Calculated properties

When trigonal PdSeTe (space group P3m1, #156) is calculated with the bands' velocities (r²SCAN, with PBEsol's spin-orbit correction), the plasma energy ħω_p calculated with r2SCAN, including any SOC shift is 4.55 eV.

We ran the bands' velocities (r²SCAN, with PBEsol's spin-orbit correction) on rhombohedral C2TaV2 (space group R-3m, #166) and found that its plasma energy ħω_p calculated with r2SCAN, including any SOC shift is 4.78 eV.

We ran the bands' velocities (r²SCAN, with PBEsol's spin-orbit correction) on trigonal HfN3Sc2 (space group P-3m1, #164) and found that its plasma energy ħω_p calculated with r2SCAN, including any SOC shift is 5.35 eV.

We ran the bands' velocities (r²SCAN, with PBEsol's spin-orbit correction) on cubic HfN8ScTi6 (space group Fm-3m, #225) (spin-orbit: if heavy) and found that its plasma energy ħω_p calculated with r2SCAN, including any SOC shift is 6.76 eV.